Computed values

| Crystal | Symmetry | Functional | Result |
|---|---|---|---|
| YSAt | #11 | r2SCAN | conduction-band effective mass 1.17 m₀ |
| CuRbSe | #187 | vdW-DF | elastic stiffness c33 54.90 GPa; elastic stiffness c44 18.32 GPa; VRH Poisson's ratio 0.239; longitudinal wave velocity of the polycrystalline aggregate 3.799 km/s; polycrystalline shear wave velocity 2.225 km/s; θ$_D$^el 239.1 K |